Computed values

* Ge1 Si4 Sn3 in No. 3, uniaxially strained by -1.2% along [001]: r2SCAN+SOC N(E) within ~0.2 eV of EF 0.016 states/eV per atom, strain energy Es 0.971 meV per atom, axial stress under uniaxial loading (tensile positive) -0.995 GPa